Simulation summary

With r2SCAN+rVV10, we obtain for the (0001) surface plane of MgGaCl₃ (R-3, no. 148) a surface energy γ of 0.1 J/m^2.
With r2SCAN+rVV10, we obtain for the (001) surface plane of ZnMo₃S₄ (P1, no. 1) a surface energy γ of 0.5 J/m^2.
With rev-vdW-DF2, we obtain for the (0001) surface plane of SnO₂ (stannic oxide) (P-3m1, no. 164) a surface energy γ of 0.1 J/m^2.
Calculations on the (103) surface plane of Ir₂BeB₂ (I4/mmm, no. 139) with DFT-PBE yield a surface energy γ of 2.1 J/m^2.
With r2SCAN+rVV10, we obtain for the (001) surface plane of Th₂TlC₂Te₂ (C2/m, no. 12) a surface energy γ of 0.3 J/m^2.
Calculations on the (110) surface plane of Ga₄Si (F-43m, no. 216) with r2SCAN+rVV10 yield a surface energy γ of 0.5 J/m^2.
Calculations on the (001) surface plane of ScRuH (Pmma, no. 51) with DFT-r2SCAN yield a surface energy γ of 1.7 J/m^2.
Calculations on the (10-1) surface plane of RaPdTl (C2/m, no. 12) with DFT-r2SCAN yield a surface energy γ of 0.3 J/m^2.
With r2SCAN+rVV10, we obtain for the (103) surface plane of Ce₂MoN₃ (Immm, no. 71) a surface energy γ of 1.9 J/m^2.
Calculations on the (103) surface plane of defect chalcopyrite zinc gallium telluride with DFT-r2SCAN yield a surface energy γ of 0.4 J/m^2.
Calculations on the (001) surface plane of Ba₂Ru₂HgAs₂ (Amm2, no. 38) with r2SCAN+rVV10 yield a surface energy γ of 0.5 J/m^2.
With DFT-PBE, we obtain for the (001) surface plane of NbRh₂ (Pnma, no. 62) a surface energy γ of 2.1 J/m^2.